Cu2B2Se3S [C2] by r2SCAN with spin–orbit coupling → spin splitting of the valence band 20 meV, spin-splitting parameter α of the valence band 0.32 eV Å, conduction-band spin splitting Δ_c 0.00 meV
Ba2Ag2SeS2 [C2/m] by r2SCAN with spin–orbit coupling → spin splitting of the valence band 0.00 meV, spin-splitting parameter α of the valence band 0.00 eV Å, conduction-band spin splitting Δ_c 0.00 meV, spin-splitting parameter α of the conduction band 0.00 eV Å
LaMg3P3 [R-3] by r2SCAN with spin–orbit coupling → spin splitting of the valence band 0.00 meV, spin-splitting parameter α of the valence band 0.00 eV Å, conduction-band spin splitting Δ_c 0.00 meV, spin-splitting parameter α of the conduction band 0.00 eV Å
C8H40N4O16P4 [P21/c] by r2SCAN with spin–orbit coupling → spin splitting of the valence band 0.00 meV, spin-splitting parameter α of the valence band 0.00 eV Å, conduction-band spin splitting Δ_c 0.00 meV, spin-splitting parameter α of the conduction band 0.00 eV Å
K2TlInCl4 [P2/m] by r2SCAN with spin–orbit coupling → spin splitting of the valence band 0.00 meV, spin-splitting parameter α of the valence band 0.00 eV Å, conduction-band spin splitting Δ_c 0.00 meV, spin-splitting parameter α of the conduction band 0.00 eV Å
Rb2Mg3F8 [C2/m] by r2SCAN with spin–orbit coupling → spin splitting of the valence band 0.00 meV, spin-splitting parameter α of the valence band 0.00 eV Å, conduction-band spin splitting Δ_c 0.00 meV, spin-splitting parameter α of the conduction band 0.00 eV Å
Ca2(PO4)Cl [Pbcm] by r2SCAN with spin–orbit coupling → spin splitting of the valence band 0.00 meV, spin-splitting parameter α of the valence band 0.00 eV Å, conduction-band spin splitting Δ_c 0.00 meV, spin-splitting parameter α of the conduction band 0.00 eV Å
Na2Sc2TeS6 [C2/m] by r2SCAN with spin–orbit coupling → spin splitting of the valence band 0.00 meV, spin-splitting parameter α of the valence band 0.00 eV Å, conduction-band spin splitting Δ_c 0.00 meV, spin-splitting parameter α of the conduction band 0.00 eV Å